In0.125Al0.3125Ga0.5625N/GaN on GaN(10−10); HSE06+SOC (remark: this method failed a lab check: barrier for holes); valence band offset (In0.125Al0.3125Ga0.5625N relative to GaN): -0.025 eV
Pb-terminated PbTiO3(100) (tetragonal perovskite structure)/Ni(001) interface; r2SCAN+rVV10; interfacial distance: 2.12 Å
Zr in place of Ti at the interface of C49-TiSi2(010) on Si(001), 1.69×10¹⁴ per cm²; r²SCAN (remark: an idealized interface; this method failed its lab check); electron barrier change due to interface doping, Φ_Bn(doped) − Φ_Bn(clean): 0.01 eV
Im-3m Ra(110) contact to Fm-3m NaI(110); r2SCAN+rVV10 with HSE06 band edges (remark: this method failed a lab check: a barrier's change between two metals on one substrate); Schottky barrier to the conduction band: 0.61 eV; Schottky barrier to the valence band: 3.85 eV